Q: What does LDA give for cubic NbOs₂Al intermetallic (No. 225)?
A: The lowest optical phonon at the zone centre (negative if imaginary) is 190.8 cm⁻¹.